Calculations on Ga₈Pt₂Ir (#12) with r2SCAN yield an enthalpy of formation of -0.4 eV per atom.
Calculations on Mn₅RbS₈ (#1) with r2SCAN yield an enthalpy of formation of -1.0 eV per atom.
With r²SCAN+rVV10, we obtain for C18H26N4O10S2 (P-1) an enthalpy of formation of -0.5 eV per atom.
Calculations on Ga₉Pt₂Ba₃ (#71) with r2SCAN yield an enthalpy of formation of -0.6 eV per atom.
Calculations on RbInI3 (P-1) with r²SCAN+rVV10 yield an enthalpy of formation of -1.1 eV per atom.
Calculations on Ir₂TaHfSr (#119) with r2SCAN yield an enthalpy of formation of -0.7 eV per atom.
Calculations on Y₄SnC₂Bi (#187) with r2SCAN yield an enthalpy of formation of -0.7 eV per atom.
With r2SCAN, we obtain for BaMgZn2Al (I-4m2) an enthalpy of formation of -0.2 eV per atom.
Calculations on K3Tb2ScS6 (C2/m) with r²SCAN+rVV10 yield an enthalpy of formation of -2.1 eV per atom.
Experiment gives TaN (phase not stated) a formation enthalpy of -58.2 kcal/mol, or -1.26 eV/atom (298 K). Calculations on ε-TaN (#189) with r2SCAN yield an enthalpy of formation of -1.4 eV per atom.
Calculations on Bi₆Rh₇Ca₄ (#229) with r2SCAN yield an enthalpy of formation of -0.6 eV per atom.
Calculations on Pd₉Co₄Ti₁₁ (#65) with r2SCAN yield an enthalpy of formation of -0.5 eV per atom.